First-principles data

When a complex of a vacancy on the N sublattice and H in an interstitial position in AlN (defect charge of 0) is calculated with r²SCAN (remark: such values missed their lab check, which had only other elements), the Al 2p core-electron binding energy shift ΔCEBE referenced to defect-free bulk (initial-state model, mean of 2 atoms at a distance of 1.6 Å from the defect centre) is 0.41 eV, the Al 2p core-electron binding energy shift ΔCEBE referenced to defect-free bulk (initial-state model, mean of 2 atoms at a distance of 2.5 Å from the defect centre) is 0.36 eV, the Al 2p E_B(defective) − E_B(pristine) in the initial-state picture for an atom 2.7 Å from the defect centre is 0.04 eV, the Al 2p E_B(defective) − E_B(pristine) in the initial-state picture for an atom 2.8 Å from the defect centre is 0.03 eV and the Al 2p core-electron binding energy shift ΔCEBE referenced to defect-free bulk (initial-state model, mean of 2 atoms at a distance of 3.6 Å from the defect centre) is -0.01 eV.
We ran r²SCAN on a complex of a vacancy on the O sublattice and H in an interstitial position in corundum (Al2O3) (defect charge of -1) (remark: such values missed their lab check, which had only other elements) and found that its Al 2p E_B(defective) − E_B(pristine) in the initial-state picture for an atom 1.5 Å from the defect centre is -0.57 eV, its Al 2p E_B(defective) − E_B(pristine) in the initial-state picture for an atom 1.7 Å from the defect centre is -0.92 eV, its Al 2p E_B(defective) − E_B(pristine) in the initial-state picture for an atom 2.3 Å from the defect centre is -0.83 eV, its Al 2p E_B(defective) − E_B(pristine) in the initial-state picture for an atom 2.4 Å from the defect centre is -0.80 eV, its Al 2p E_B(defective) − E_B(pristine) in the initial-state picture for an atom 3.0 Å from the defect centre is -0.36 eV and its Al 2p E_B(defective) − E_B(pristine) in the initial-state picture for an atom 3.1 Å from the defect centre is -0.28 eV.